First-principles data

DFT-PBEsol predicts that interstitial H at the Σ3 (112)[1-10] symmetric tilt grain boundary in diamond-cubic Si (defect charge +1, 1 atom per 1.45 nm² of GB plane) (remark: not checked against measurements; no finite-size charge correction) has a segregation energy from interstitial solution in bulk silicon to the energetically most favourable site (negative if bound) of -0.39 eV.